BCIn$_2$Ir$_2$Ni$_4$ (space group I4/mmm) was studied in DFT-r2SCAN, where its calculated VBM–CBM gap equals 0.0 eV.

Within DFT-PBEsol, BaCN$_2$ (space group R$\bar{3}$m) is found to have an E$_{form}$ of -0.8 eV atom⁻¹. In the lab, BaCN2 (phase not stated) shows a formation enthalpy of -63.6 kcal/mol (298 K).

CNRuTi (space group R$\bar{3}$m) was studied in DFT-PBEsol, where its electronic density of states near the Fermi level (within about 0.2 eV) equals 0.813 states/eV per atom.

P$_3$PdSi$_2$ (space group Imm2) was studied in MACE-MPA-0 (machine-learned potential) (remark: without LO-TO splitting), where its highest-frequency Γ mode without LO–TO splitting equals 408 cm-1.

Within MACE-MPA-0 (machine-learned potential), SeTi$_3$ (space group R$\bar{3}$c) is found to have an elastic stiffness c11 of 139.2 GPa, an elastic stiffness c12 of 101.1 GPa, an elastic stiffness c13 of 71.58 GPa, an elastic stiffness c33 of 107.2 GPa and an elastic stiffness c44 of 3.57 GPa.

AgCaLaMg (space group Imm2) was studied in DFT-PBEsol, where its ρ$_{calc}$ equals 4.733 g cm⁻³, its mean nearest-neighbour distance equals 3.282 Å, its average bond length from Mg to its 8 closest atoms equals 3.285 Å and its average bond length from Ag to its 8 closest atoms equals 3.285 Å.

BaCuO$_2$ (space group Cmmm) was studied in DFT-PBEsol, where its V/N equals 15 Å^3/atom.

Within PET-OMAD-S (machine-learned potential), Au$_6$Sb$_3$Se$_2$Te (space group Cm) is found to have an E$_{form}$ of 0.0 eV atom⁻¹.